{"compound": "ScZnZr2", "space_group": "I4/mmm, no. 139", "method": "r2SCAN", "L* (CIELAB colour)": 77, "CIE a*": 3, "b* value": 1, "CIELAB chroma C*": 3}
{"compound": "double perovskite Ba2LuO6Ru", "method": "r²SCAN shifted to the HSE06 gap", "long-wavelength index of refraction": 2.30, "optical permittivity ε_opt": 5.30, "index of refraction at 589 nm": 2.47, "photon energy at which the direct absorption coefficient reaches 1 μm⁻¹ [eV]": 2.90, "computed onset–gap separation (E_onset − E_gap) [eV]": 0.71, "photon energy at which the direct absorption coefficient reaches 10 μm⁻¹ [eV]": 2.97}
{"compound": "Cs2NaAmBr6", "space_group": "Fm-3m", "method": "r²SCAN+rVV10", "per-atom electron population of the occupied Cs(5p) states": 6.0, "band center ε_5p − E_VBM of occupied Cs states [eV]": -7.58, "per-atom electron population of the occupied Am(6d) states": 2.0, "per-atom electron population of the occupied Am(5f) states": 6.3, "band center ε_5f − E_VBM of occupied Am states [eV]": -0.74, "per-atom electron population of the occupied Br(4p) states": 5.5}
{"compound": "C6H10Cl2N2", "space_group": "C2/c, no. 15", "method": "r²SCAN+SOC", "spin splitting of the valence band [meV]": 0.00, "α (VB spin splitting) [eV Å]": 0.00, "conduction band spin-splitting energy [meV]": 0.00, "spin-splitting parameter α of the conduction band [eV Å]": 0.00}